Calculated properties

| compound | system | theory | remark | surface-normal component of the infrared intensity per cell [km/mol] |
|---|---|---|---|---|
| α-cristobalite SiO2(101) with 4.9 single silanols per nm² | band of the O-H stretch of hydrogen-bonded OH bonded to Si (the higher in wavenumber of 2 such; one mode per cell) at the reacting site after the step Ge-O-H* + HfCl4 → Ge-O-HfCl3* + HCl (earlier: GeCl4 binds at O-H and loses Cl as HCl, then H2O replaces the grafted group's Cl with OH, releasing HCl (three times)), 1.6 nm² cell | PBEsol | not checked against measurements; the product may have lower forms | 440 |